Calculations on InMe3 adsorbed on hydroxylated monoclinic HfO2(-111), with 2.3 terminal OH and 2.3 bridging OH per nm² (not dissociated, surface concentration 0.76E14 cm-2) with RPBE-D3//r2SCAN+rVV10 (remark: not checked against measurements) yield a ΔE_ads (negative means binding) of -0.81 eV.

Calculations on N2 adsorbed on Al-terminated theta-CuAl2(001) with RPBE//rev-vdW-DF2 (remark: the same calculation in rev-vdW-DF2 missed its lab check; the surface itself rearranges) yield a binding energy to the surface (negative if bound) of 0.28 eV and a reaction energy of formation from gaseous NH3 and gaseous H2 of 1.89 eV.

Calculations on N2H4 on θ = 0.25 ML O (fcc hollows, 2×2) on Ir(111) (not dissociated, surface concentration 0.98E14 cm-2) with r2SCAN+rVV10 (remark: not checked against measurements) yield a ΔE_ads (negative means binding) of -2.03 eV.

With ωB97M-V//r2SCAN+rVV10, we obtain for N2/monolayer MoS2, freestanding (not dissociated, surface concentration 0.72E14 cm-2) (remark: not checked against measurements) a ΔE_ads (negative means binding) of -0.11 eV.

Calculations on CH3NH2 adsorbed on Al/Co-terminated CoAl(110) with RPBE//rev-vdW-DF2 (remark: the same calculation in rev-vdW-DF2 missed its lab check) yield a binding energy to the surface (negative if bound) of -0.49 eV and a ΔE_f (vs. CH4(g), NH3(g), H2(g)) of 0.67 eV.

Calculations on CoCp(CO)2 adsorbed on TiN(111), with a full layer of O in the places of the next N (coverage 1.08 per nm², intact) with rev-vdW-DF2 (remark: not checked against measurements; an idealized termination) yield a ΔE_ads (negative means binding) of -0.53 eV.

Calculations on Ru(chd)(CO)3 adsorbed on Ru(0001) precovered with 1.3 chd per nm² (1.59 nm² cell, chd: 1,3-cyclohexadiene) with r2SCAN+rVV10//rev-vdW-DF2 (remark: the same calculation in rev-vdW-DF2 missed its lab check on clean surfaces; the search may have missed a lower arrangement of the layer) yield a binding energy to the surface (negative if bound) of -4.35 eV and an E_ads − E_ads(clean surface), positive if weaker of 0.04 eV.

With r2SCAN+rVV10, we obtain for HNMe2 adsorbed on fluorinated bixbyite In2O3(111), with 3.4 bridging F per nm² (not dissociated, surface concentration 0.56E14 cm-2) (remark: not checked against measurements) a ΔE_ads (negative means binding) of -1.60 eV.